First-principles data

interstitial H close to the interface of Al2O3 on the In-terminated (001) surface of InP (0.7 Å into the amorphous Al2O3 from interface 2, the lower cation-terminated (001) face of InP against Al2O3, bonded to 1 O at charge +1, bonded to 1 In at charge -1) was studied in hybrid DFT (HSE06) (remark: one site in one model; a metastable level; the H stays a proton, with its electrons on the stack's own atoms; this method missed its lab check), where its ε(0/-1) − E_VBM, InP equals 1.08 eV, its energy from the 0/-1 defect transition level up to the InP CBM equals 0.24 eV, its (0/-1) charge transition level above the VBM of amorphous Al2O3 equals 2.42 eV and its CTL (0/-1) depth below the a-Al2O3 CBM equals 3.02 eV.